First-principles data

| compound | symmetry | system | method | remark | result |
|---|---|---|---|---|---|
| clean InP(110) surface after uptake of 4.1 I atoms/nm² | - | reaction 1/2 I2(g) → I(surface), surface area of 1.47 nm² per cell | rev-vdW-DF2//r2SCAN+rVV10 | r2SCAN+rVV10 missed its lab check on metals; a rebuilt layer, which a real surface needn't reach | avg. reaction energy, zero to current coverage -1.34 eV; avg. reaction energy, initial coverage 2.7 nm⁻², final coverage as stated -1.40 eV |
| In-Zn-O in the amorphous phase (In:Zn at. ratio 1:2) | - | O atom (bonded to 4 Zn; 3.42 Å from the defect) at an O vacancy (charge +2; the missing O was bonded to 2 In and 2 Zn; nearest metals In at 2.2 Å, Zn at 2.2 Å, In at 2.3 Å, Zn at 2.8 Å and Zn at 3.4 Å) | r²SCAN | not checked against measurements; a learned potential made the glass; without the cell's charged background, about 0.2 eV higher per unit of positive charge; with the core hole its sign may differ | initial-state ΔBE(O 1s) vs. the O mean in the defect-free film -0.21 eV; initial-state oxygen 1s core-electron binding energy minus that of the same atom without the defect -0.03 eV |
| an O vacancy with added 2 H near the interface of SiO2 on Si(001) (model 2) | - | 0.8 Å into the Si from interface 1 | HSE06 | one site in one model; this method missed its lab check | isotropic part of the 29Si hyperfine tensor at the atom with the largest spin, charge state +1 -112.5 MHz |
| 3C-SiC | F-43m | Pt on Si's site, 3C polytype, charge -1, spin 3/2, about Td symmetry, nucleus: C with 3 Si at 1.85 Å and 1 Pt at 2.07 Å, 2.07 Å from the atom with the most spin, mean of 4 alike | r2SCAN on HSE06 geometries | - | integrated spin magnetization in the atom's Voronoi volume 0.261 electrons |